Computed values

Calculations on Ba3SrN4Cl2 [P1] with DFT (LDA) yield a mean density of states in a window of roughly ±0.2 eV centred on EF of 0.444 states/eV per atom.